First-principles data

formula & space group & functional & elastic constant (C44) [GPa] & elastic constant (C55) [GPa] & elastic constant (C66) [GPa] \\
\hline
orthorhombic ScZr₃ & Imm2, #44 & DFT (r2SCAN) & 43.0 & 49.1 & 41.4 \\
orthorhombic Sr₂Ca₂Cu₃GaO₉ & Ima2, #46 & DFT (r2SCAN) & 65.8 & 51.6 & 53.1 \\